[DFT-r2SCAN] Mo2C (Pbcn), Ti in solid solution, rich limits from the elemental reference phases or the onset of spontaneous vacancy formation, neglecting secondary compound phases (remark: not checked against measurements): equilibrium activation energy of diffusion as an interstitial, from its most stable site (Mo-rich) = 6.66 eV, equilibrium activation energy of diffusion as an interstitial, from its most stable site (C-rich) = 6.91 eV
[DD-PBE0 on HSE06 geometries] hexagonal GaN, nearest-neighbor Ca_Ga–Mn_Ga pair, charge state 0, total spin 3/2, point group approx. Cs: net spin on all the Ca atoms = 0.00 electrons, net spin on all the Ga atoms = 0.10 electrons, net spin on all the Mn atoms = 2.92 electrons, net spin on all the N atoms = -0.03 electrons
[rev-vdW-DF2//r2SCAN+rVV10] α-cristobalite SiO2(101) with 4.9 Q3 silanols (single Si-OH) per nm², reaction O-Co(C5H5)* + MeOH → O-Co(OMe)* + CpH (co-reactant's ligand exchange; following O-H* + CoCp2 → O-Co(C5H5)* + CpH; the grafted Co is bonded to one O and one OH of the surface), surface cell area 1.63 nm² (remark: not checked against measurements; its electronic state is in doubt; the reference surface isn't in its lowest form; the reference surface relaxed to a lower form): adsorption energy before reaction (negative if bound) = -1.44 eV
[DFT-HSE06] monoclinic HfO2 (P21/c), Ta on Hf's site next to interstitial H, net spin 0 μB at charge 0 and 1 μB at charge -1: transition level above valence band (0/-1) = 5.00 eV, transition level below conduction band (0/-1) = 0.72 eV